Computed values

Formula & Space group & Case & Theory & Remark & Net spin on the atom (in its Voronoi cell) [electrons] \\
\hline
diamond cubic silicon & - & selenium-vacancy complex, charge -1, spin 1/2, about Cs symmetry, nucleus: Si with 4 Si at 2.36 Å, 4.08 Å from the atom with the most spin, mean of 2 alike & DD-PBE0 on HSE06 geometries & sensitive to the k-mesh & 0.017 \\
monoclinic hafnia & P2$_1$/c & nitrogen on the oxygen site paired with fluorine on the oxygen site, charge -1, spin 1/2, on the O site with 4 Hf at a mean 2.20 Å and the O site with 3 Hf at a mean 2.08 Å, about C1 symmetry, nucleus: Hf with 7 O at 2.05 to 2.23 Å, 3.38 Å from the atom with the most spin & DD-PBE0 on HSE06 geometries & - & 0.029 \\
4H-silicon carbide & - & titanium on the silicon site, 4H polytype, charge -1, spin 1/2, on the quasi-cubic site of Si, about C1 symmetry, nucleus: Si with 4 C at 1.84 to 1.90 Å, 3.18 Å from the atom with the most spin, the lower in isotropic coupling's size of 2 such & r2SCAN on HSE06 geometries & not fully relaxed; sensitive to the k-mesh & 0.013 \\
low quartz (silica) & - & hydrogen interstitial paired with the silicon vacancy, charge +1, spin 1, about C1 symmetry, nucleus: Si with 4 O at 1.57 to 1.80 Å, part of the defect, 3.48 Å from the atom with the most spin & PBEsol on HSE06 geometries & - & 0.001 \\
β-silicon nitride & - & oxygen interstitial paired with silicon on the nitrogen site, charge 0, spin 1/2, on the N site with 3 Si at a mean 1.74 Å, about C1 symmetry, nucleus: Si with 4 N at 1.72 to 1.82 Å, 3.0 Å from the atom with the most spin & PBEsol on HSE06 geometries & this charge is never the stable one & 0.010 \\